Computed values

[PBE+U] Zr3SiO8 (P-43m), vanadium incorporated on the Si sublattice, 1 out of 4: cell spin magnetic moment = 1 μB, maximum site-projected spin moment = 1.021 μB
[PBE] K2HCl (R-3m): calculated smallest valence-to-conduction band gap at the same k-point = 4.157 eV
[HSE06@PBE] (001) GeSi2 surface (C2/c), 12.9 Å slab, dangling bonds saturated with H: conduction band minimum below the vacuum level = 3.51 eV
[PBE] (100) rutile VO2 surface (P42/mnm), t_film = 6.9 Å: surface formation energy = 0.55 J m-2
[r2SCAN] Na3OCl (Pm-3m), neutral Na vacancy, 35-atom cell: calculated maximum gap around the Fermi energy = 2.694 eV, calculated occupied-unoccupied gap = 0.065 eV
[PW91] CaSrF4 (R-3m), Lu substituting for Ca, 1 in 4 (remark: doubtful): cell spin magnetic moment = 0.095 μB, maximum site-projected spin moment = 0.005 μB
[SevenNet-l3i5 (machine-learned potential)] ordered Ta0.5Nb0.5B2 (Immm): Voigt–Reuss–Hill shear modulus = 150.5 GPa, E_Hill = 386.1 GPa, maximum phonon frequency at Γ (simulation cell) = 779.9 cm-1, energy of mixing ΔE_mix (reference states: TaB2 and NbB2, both in space group P6/mmm) = -2.222 meV per atom, Poisson's ratio from the Hill-averaged bulk and shear moduli = 0.283, isotropic aggregate VP = 7.266 km s⁻¹
[PBE0] Pd3P2S8 (P-3m1), Sb substituting for P, 1 in 4: calculated maximum gap around the Fermi energy = 2.715 eV, calculated occupied-unoccupied gap = 2.715 eV [experiment: undoped Pd3P2S8 (P-3m1): optical gap = 2.2 eV (approximate value)]